Calculated properties

tetragonal Th2BiN2 (space group I4/mmm) was studied in GGA-PBEsol, where its heat of formation equals -1.57 eV atom⁻¹.
rhombohedral Y3LuO6 (space group R3) was studied in MACE-MPA-0 (machine-learned potential), where its heat of formation equals -3.71 eV atom⁻¹.
trigonal AuCuSb2 (space group P-3m1) was studied in MS2 (remark: doubtful: it includes the strain energy of another functional's geometry), where its heat of formation equals -0.04 eV atom⁻¹.
orthorhombic Ag2CdTl (space group Pmm2) was studied in LDA (remark: doubtful: it includes the strain energy of another functional's geometry), where its heat of formation equals 0.12 eV atom⁻¹.
Within MS2, monoclinic MgAg2SnSe4 (space group C2/m) (remark: doubtful: it includes the strain energy of another functional's geometry) is found to have a heat of formation of -0.44 eV atom⁻¹.
orthorhombic AgTa3O8 (space group Pmmn) was studied in GGA-PBE (remark: doubtful: it includes the strain energy of another functional's geometry), where its heat of formation equals -2.56 eV atom⁻¹.
rhombohedral CdHg4S5 (space group R3m) was studied in PET-OMAD-S (machine-learned potential), where its heat of formation equals -0.28 eV atom⁻¹.
Within LDA, rhombohedral Pb4Sn3Se7 (space group R-3m) (43% unlike-species pairs, R-3m ordering) is found to have a heat of formation of -0.49 eV atom⁻¹.